First-principles data

full-Heusler MgPd2Sb(110) surface, t_film = 6.8 Å by r²SCAN => average nearest-neighbor distance 2.714 Å, vertical distance between the film's topmost and bottommost nuclei 4.931 Å, separation of the closest pair of atoms 2.616 Å